Simulation summary

Within ωB97X-D3(BJ), gaseous AlH3(NEtMe2)⁺ (doublet, cation of: (ethyldimethylamine)trihydridoaluminium (DMEAA)) is found to have a largest H–Al–N bond angle of 115 deg.